Hf2O3Se (P2_1/m, #11)
functional: r2SCAN+rVV10
computed least direct gap: 0.35 eV

Y6CrGe (P2_1/m, #11)
functional: DFT-r2SCAN
volume: 29.1 Å³ per atom

Al2SnO5 (Pnna, #52)
functional: r2SCAN+rVV10
density: 5.33 g/cm³
energy above competing phases: 157 meV/atom
cohesive energy: 5.83 eV/atom

tungsten tetraboride (P6_3/mmc, #194)
functional: DFT-r2SCAN
formation energy: -0.24 eV per atom

scandium monoboride (R-3m, #166)
functional: DFT-r2SCAN
remark: the magnetic order is undecided
magnetic moment: 0.00 μB per atom

Fe8AsS7 (P4mm, #99)
functional: DFT-r2SCAN
magnetic moment: 0.00 μB per atom

BiTiOsO6 (Pna21)
functional: DFT-HSE06
formation energy: -1.75 eV per atom

NiTi2NbN4 (Cm, #8)
functional: DFT-r2SCAN
density: 5.88 g/cm³
cohesive energy: 6.19 eV/atom
states at Fermi level: 0.18 per eV per atom

GdCu3O3 (P6_3/mmc, #194)
functional: DFT-r2SCAN
largest atomic moment: 6.85 μB
magnetisation: 0.08 T
size of the spin polarisation at Fermi level: 22 %
lead of parallel spins over the best other order: -13 meV per magnetic atom

KNaTiF6 (P21/c)
functional: DFT-r2SCAN
magnetic moment: 0.00 μB per atom

Fe2CuAl2 (I4/mmm, #139)
functional: DFT-r2SCAN
volume: 12.6 Å³ per atom

Ca3RhBi3 (C2/m)
functional: DFT-r2SCAN
formation energy: -0.76 eV per atom

Co2Pd7Te6 (C2)
functional: DFT-r2SCAN
largest atomic moment: 1.73 μB
lead of parallel spins over the best other order: -11 meV per magnetic atom

Ti4Si (R-3m), no spin
functional: DFT-r2SCAN
volume: 15.9 Å³ per atom

BaCdPF (P6_3mc, #186)
functional: DFT-r2SCAN
formation energy: -1.96 eV per atom

Sr5CoP4 (Cmc2_1, #36)
functional: DFT-r2SCAN
magnetic moment: 0.00 μB per atom

Cu3RuO5 (P-1, #2)
functional: DFT-r2SCAN
remark: the magnetic order is undecided
largest atomic moment: 1.15 μB
magnetisation: 0.00 T
size of the spin polarisation at Fermi level: 0.00 %
lead of parallel spins over the best other order: -37 meV per magnetic atom

Fe6Co2Al (P-3m1)
functional: DFT-r2SCAN
shear modulus: 84 GPa
Young's modulus: 217 GPa

CaMn4C3 (P4/mmm, #123)
functional: DFT-r2SCAN
bulk modulus: 142 GPa

magnesium aluminate (C2/m, #12)
functional: DFT-r2SCAN
electronic permittivity by r2SCAN: 2.60
measured: MgAl2O4 (Fd-3m): electronic permittivity = 3 (square of refractive index)

PdHfO4 (P2_1/c, #14)
functional: DFT-r2SCAN
computed least direct gap: 0.96 eV

AlSnTaO6 (P2_12_12, #18)
functional: r2SCAN+rVV10
formation energy: -2.82 eV per atom

Co5AlSi2 (Pbam, #55)
functional: DFT-r2SCAN
bulk modulus: 212 GPa

FeNb2O7 (C2/c)
functional: r2SCAN+U+rVV10
formation energy: -2.43 eV per atom